With PBEsol on HSE06 geometries, we obtain for the calcium-fluorine pair (CaHf–FO) in m-HfO2 (charge 0, spin 1/2, on the O site with 3 Hf at a mean 2.08 Å, about C1 symmetry, nucleus: Hf with 7 O at 1.98 to 2.30 Å, 2.12 Å from the atom with the most spin) (remark: this charge is never the stable one; the isotropic part lacks core polarization) an A_iso(¹⁷⁷Hf) of -14.7 MHz and a ¹⁷⁷Hf dipolar HFC A_dip (A∥ = A_iso + 2A_dip) of 2.41 MHz.